Q: What does RPBE give for the cubic ordered In₀.₇₅Ga₀.₂₅Sb(110) surface (space group P4̄3m, #215) (remark: on (110), nearest to In)?
A: The DFT-RPBE energy of side-by-side CO₂ dissociation products is 1.24 eV.

Q: What does RPBE give for the (100) surface of luzonite-type In3GaAs4 (space group P-43m) (remark: on (100), C nearest to In, O to As and In)?
A: The DFT-RPBE energy of side-by-side CO₂ dissociation products is 1.76 eV.

Q: What does RPBE give for the tetragonal TiGa₂(116) surface (space group I4₁/amd, #141) (remark: on (116), C next to Ga, O to Ti)?
A: The DFT-RPBE energy of side-by-side CO₂ dissociation products is -0.44 eV.

Task: estimate the RPBE result for the trigonal TlGaS(101̄0) surface (space group P31m, #157) (remark: on (10−10), C nearest to Tl, O to Ga and Tl).
Answer: DFT-RPBE energy of side-by-side CO₂ dissociation products 1.03 eV